Simulation summary

Task: estimate the B2GP-PLYP-D3(BJ)//ωB97X-D3(BJ) result for gas-phase MnO(OH)⁺ production via e⁻ + MnO(OH)₂ → MnO(OH)⁺ + OH + 2e⁻ (remark: not checked against measurements; spin-contaminated).
Answer: thermodynamic energy threshold E_thr at 0 K 12.32 eV

Q: What does LAK on r2SCAN geometries give for an O atom (neighbours Ga at 1.87 Å (which has 4 O), Ga at 1.88 Å (4 O), Zn at 1.99 Å (4 O); 3.12 Å from the defect) at interstitial H (charge -1; as H on metal; nearest metals Ga at 1.5 Å, Zn at 2.7 Å, Ga at 2.8 Å, Ga at 3.0 Å and In at 3.0 Å) in amorphous InGaZnO4 of low density (5.24 g/cm³) (remark: such values missed their lab check; a learned potential made the glass; usually not the lowest form at this charge)?
A: The oxygen-17 quadrupolar coupling C_Q is 4.10 MHz and the asymmetry parameter of the nuclear quadrupole interaction is 0.61.

Q: What does vdW-DF2 give for enol acetylacetone adsorbed on clean Ru(0001) (not dissociated, surface concentration 0.99E14 cm-2)?
A: The shortest bond length between an C atom of the adsorbate and an Ru atom of the surface is 2.23 Å.

Q: What does r2SCAN+SOC give for K₃Hg₁₁ in Immm, no. 71 (structure optimized with r2SCAN, axes chosen so that c > b > a)?
A: The ballistic-limit conductance per cross-sectional area, current crossing the (001) plane is 0.215 ×10¹⁵ S/m², the ballistic-limit conductance per cross-sectional area, current crossing the (100) plane is 0.255 ×10¹⁵ S/m², the ballistic-limit conductance per cross-sectional area, current crossing the (010) plane is 0.207 ×10¹⁵ S/m², the ballistic-limit conductance per cross-sectional area, current crossing the (110) plane is 0.248 ×10¹⁵ S/m², the ballistic-limit conductance per cross-sectional area, current crossing the (101) plane is 0.256 ×10¹⁵ S/m² and the ballistic-limit conductance per cross-sectional area, current crossing the (011) plane is 0.220 ×10¹⁵ S/m².

Task: estimate the r2SCAN on r2SCAN+rVV10 geometries result for a Pca2_1 Hf₀.₅Zr₀.₅O₂ (011) slab in vacuum (8 cation layers) ([001] polar axis, Hf and Zr on alternating atomic planes, HCl adsorbed on both surfaces at 3 per 37 Å² each) (remark: not checked against measurements; it may have no barrier to the lower form; some molecules are loosely bound and turn easily; sensitive to the arrangement of H; only metastable).
Answer: vacuum level offset ΔE_vac (positive polar face minus negative polar face) -2.20 eV

Q: What does RPBE//r2SCAN+rVV10 give for the removal of one surface atom as InF3(g) on clean InP(110) surface after uptake of 8.2 F atoms/nm² (1.47 nm² surface cell) (remark: not checked against measurements; a rebuilt layer, which a real surface needn't reach; an upper bound)?
A: The energy of removal at the most favourable site found, using surface ligands where any are needed is 2.41 eV.

Task: estimate the ωB97M-V//r2SCAN+rVV10 result for the ligand transfer F* + SiCl4 → Cl* + SiFCl3, which hands Cl to a top Si atom (originally bonded to 3 N and 1 F) on Si₃N₄(0001) (beta phase) with surface concentrations of 6.0 × 10¹⁴ F/cm² and 6.0 × 10¹⁴ NH/cm² (1.50 nm² surface cell) (remark: r2SCAN+rVV10 missed its lab check on barriers).
Answer: activation energy Ea, referenced to the adsorbed state 2.38 eV, apparent activation barrier relative to the separated reactants 1.97 eV, reverse barrier from the adsorbed products 2.34 eV and overall barrier including desorption (largest rise from any state to a later one) 2.38 eV

Q: What does DFT (r2SCAN) give for an In atom (bonded to 5 O; to 6 O without the defect; 2.84 Å from the defect) at interstitial H (charge -1; as a hydroxyl; nearest metals Zn at 2.5 Å, Ga at 2.5 Å, Zn at 2.5 Å, In at 2.6 Å and In at 2.8 Å) in amorphous multicomponent oxide with In, Ga and Zn cations in a mole ratio of 3:1:1 (remark: such values missed their lab check, which had only other elements; a learned potential made the glass; it may ionize in a larger cell; metals trap two of the electrons, and in HSE06 such forms are almost never as stable as charge +1; includes a lasting rearrangement of the glass)?
A: The ¹¹⁵In NMR quadrupolar coupling parameter C_Q is 209 MHz and the asymmetry parameter of the nuclear quadrupole interaction is 0.57.

Q: What does PBE0-D3(BJ) on r2SCAN+rVV10 geometries give for one Ne atom in densified SiO₂ glass (bottleneck of one cell, ring = 8 Si + 8 O, d(bottleneck center–nearest atom) = 2 Å in the unperturbed host, guest–host d_min = 2.31 Å for Ne···O) (remark: not checked against measurements; the glass is a bond-switching model)?
A: The gas permeation barrier, taken as the maximum insertion energy along the easiest path through the glass with respect to the free gas is 0.62 eV and the energy barrier for diffusion along the easiest path through the glass (highest point minus lowest-energy site) is 0.72 eV.

Task: estimate the DFT (r2SCAN) result for an interstitial C atom (Cᵢ) in palladium in Fm3̄m, no. 225 (CH₄/H₂ atmosphere at 1 bar per gas, in the absence of compound formation) (remark: this method missed its lab check on heats of solution; run without spin, though r2SCAN would give the crystal moments).
Answer: log10 of the carbon solubility (atoms per host atom) at 100 °C -12.6 and log10 of the carbon solubility (atoms per host atom) at 400 °C -4.6

Q: What does hybrid DFT (HSE06) give for Hf₀.₅Zr₀.₅O₂ (polar orthorhombic, Pca2_1) co-doped with La on 6.25% and Ga on 6.25% of cation sites, with charge-compensating vacancies on 3.12% of the O sublattice (stress-free, Hf₁₄Zr₁₄La₂Ga₂O₆₂ SQS supercell, one configuration) (remark: not checked against measurements)?
A: The direction-averaged optical permittivity is 4.47.

Task: estimate the ωB97M-V//ωB97X-D3(BJ) result for gas-phase PF₃⁺ formation via e⁻ + Mo(CO)(PF₃) → Mo(CO) + PF₃⁺ + 2e⁻ (remark: not checked against measurements; a ground state's spin is unsure).
Answer: thermodynamic energy threshold E_thr at 0 K 12.85 eV